Computed values

Ag2TeCl6 [R3], R3 order with 33% unlike pairs by r2SCAN+D3(BJ) (remark: doubtful: a label or description may not fit the structure that was computed) -> energy relative to the R-3 order with 67% unlike pairs 45.06 meV/atom